We ran r2SCAN + harmonic transition-state theory on a trivalent silicon defect bonded to three oxygen atoms near the SiO2/Si(001) interface in model 3 (3.6 Å into the amorphous SiO2 from interface 2, total charge 0, reaction: Si• + H2O → Si-OH + H) (remark: one path at one site in one model; the released atom ends up bonded, not free; only H's modes are counted; no tunnelling; not checked against measurements) and found that its kinetic isotope effect on the forward rate, hydrogen over deuterium (at 125 °C) is 5.5 and its kinetic isotope effect on the forward rate, hydrogen over deuterium (at 400 °C) is 2.9.

When a free-standing (111) film of 3 cation layers cut from non-polar orthorhombic (Pbcn) Hf0.5Zr0.5O2 (indexed on a 4.9 × 5.7 × 5.2 Å cell, Hf and Zr in alternate planes, bare) is calculated with r2SCAN+rVV10 (remark: the same calculation in HSE06 missed its lab check; it may have no barrier to the lower form; only metastable; the k-mesh can miss a band edge), the ionisation energy (from the bulk band edge, face with the higher vacuum level) is 7.77 eV and the ionisation energy (from the bulk band edge, face with the lower vacuum level) is 7.67 eV.

We ran RPBE on rescaled rev-vdW-DF2 geometries on Ru in place of one Ta atom 0.8 Å below the Si-terminated TaSi2(10-12) surface (remark: the same calculation in rev-vdW-DF2 missed its lab check on pure metals) and found that its substitution energy (Ru taken from solid Ru, Ta returned to solid Ta) is -0.27 eV and its segregation energy (from the like site 4.2 Å deep, negative if this site is favored) is -0.91 eV.

We ran transition-state theory on r2SCAN+rVV10 on the reaction Ru(tmm)(CO)3 → Ru(CO)3* + tmm* (Ru(tmm)(CO)3 = tricarbonyl(trimethylenemethane)ruthenium) at a full inhibitor layer of butanethiol (bound by BuSH → C4H9S* + H*; 5.1 per nm²), less one molecule per cell, on bare TiSi2 (C54) (001) (at a gas pressure of 10 Pa, in a 1.57 nm² simulation cell) (remark: not checked against measurements; from a constrained structure, not a true saddle; the slab has a lower form; with estimated vibrations) and found that its log10 of the prefactor of the reaction from the adsorbed state in s⁻¹ (250 °C) is 11.4 and its log10 of the rate constant of the reaction from the adsorbed state in s⁻¹ (250 °C) is -25.4.